CoBeB3 (Pmn21)
functional: DFT-r2SCAN
E_f: -0.01 eV atom⁻¹

cubic CsInCl₃ (Fm-3m, #225)
functional: r2SCAN+rVV10
E_f: -1.78 eV atom⁻¹

trigonal MoCu₃Be₈ (P3m1, #156)
functional: DFT-r2SCAN
E_f: -0.05 eV atom⁻¹

orthorhombic Rb₂KNaO₂ (Ibam, #72)
functional: r2SCAN+rVV10
E_f: -1.20 eV atom⁻¹

PdP4S5 (P42/mnm)
functional: DFT-r2SCAN
E_f: -0.29 eV atom⁻¹

rhombohedral Li₃MgPtAu₃ (R-3m, #166)
functional: DFT-r2SCAN
E_f: -0.56 eV atom⁻¹

trigonal ZrAl₄C₄ (P-3m1, #164)
functional: DFT-r2SCAN
E_f: -0.39 eV atom⁻¹

trigonal Ra₂NiPt (P-3m1, #164)
functional: DFT-r2SCAN
E_f: -0.30 eV atom⁻¹